Crystal  Case  Theory  Remark  Initial-state O 1s core-level binding energy shift relative to the O average in the defect-free film [eV]  Initial-state O 1s core-level binding energy shift relative to the same atom in the defect-free structure [eV]
amorphous InGaZnO4  O atom (neighbours Ga at 1.81 Å (which has 4 O), Ga at 1.86 Å (4 O), In at 2.23 Å (6 O); 2.62 Å from the defect) at an O vacancy (charge +2; the missing O was bonded to 1 In, 1 Ga and 2 Zn; nearest metals Zn at 1.9 Å, Ga at 2.1 Å, Zn at 2.5 Å, In at 3.0 Å and Ga at 3.1 Å)  r2SCAN  not checked against measurements; a learned potential made the glass; without the cell's charged background, about 0.2 eV higher per unit of positive charge; with the core hole its sign may differ  0.43  0.70